MoAlSiH (space group Pnma) by r2SCAN → ΔEf -0.2 eV/atom
MnAl7Nb7WO32 (space group Pm) by r2SCAN → ΔEf -3.0 eV/atom
Cu2Ni2VW3O16 (space group P2) by r2SCAN → ΔEf -1.8 eV/atom
Ca2HgGa (space group P2_1/m) by r2SCAN → ΔEf -0.5 eV/atom
PbV2O7 (space group Pa-3) by r²SCAN+U → ΔEf -1.9 eV/atom
NaInS2 (space group R-3m) by r²SCAN+rVV10 → ΔEf -1.1 eV/atom
Mg2Ti3Pt21Cu2 (space group R-3m) by r2SCAN → ΔEf -0.6 eV/atom
CoMnO2 (space group I-42d) by r²SCAN+U → ΔEf -1.6 eV/atom
NaSc8(NH)(NH2)3F20 (space group Pm) by r2SCAN → ΔEf -3.1 eV/atom
orthorhombic silver(I) sulfate by HSE06 → ΔEf -0.9 eV/atom; vs experiment: formation enthalpy -170.5 kcal/mol (II, 298 K)
Mg3Ni4ScTi8O24 (space group R-3) by r2SCAN → ΔEf -2.9 eV/atom
Os2Al2Si (space group P4/mmm) by r2SCAN → ΔEf -0.5 eV/atom
Co2NiPt3 (space group P-3m1) by r2SCAN → ΔEf -0.1 eV/atom
YCrB4 (space group Pbam) by r²SCAN+rVV10 → ΔEf -0.7 eV/atom
CsPd2Ti4Te8 (space group R-3m) by r²SCAN+rVV10 → ΔEf -0.8 eV/atom
Sc2Hf2ZrSi3 (space group Cmcm) by r2SCAN → ΔEf -0.8 eV/atom